Computed values

[r²SCAN+rVV10] clean m-HfO2(-111), surface Hf atom (bonded to 6 O, and to Cl of the adsorbate; 1.3 Å below the adsorbate-free surface's top heavy atom) beside the adsorbed product of the step MoO2Cl2 → MoO2Cl* + Cl*, areal coverage of 0.76 per square nanometer (remark: the product may have lower forms): shortest Hf–O bond length = 2.05 Å, d_max(Hf–O) = 2.18 Å, hafnium–chlorine bond distance to the adsorbate = 2.57 Å